AlSCl (space group #160), +0.8% [112̄0] uniaxial strain / r2SCAN+D3(BJ) / median optical transition energy: 8.523 eV / elastic strain energy: 0.336 meV/atom / uniaxial stress (tension positive): 0.675 GPa
LiBi₂NbO₆ (space group #146), R3 ordered phase, 40% dissimilar pairs / PBEsol (remark: doubtful: a label or description may not fit the structure that was computed) / median optical transition energy: 5.482 eV / total energy with respect to the R3 configuration with 71% unlike-atom pairs: 68.53 meV/atom
Ti₄Co₃IrAs₄ (space group #215) / r²SCAN / median optical transition energy: 3.389 eV
YInCl₆ (space group #15) / rev-vdW-DF2 / median optical transition energy: 8.171 eV / relative energy E_rel (reference: C2 ordering): -6.850 meV/atom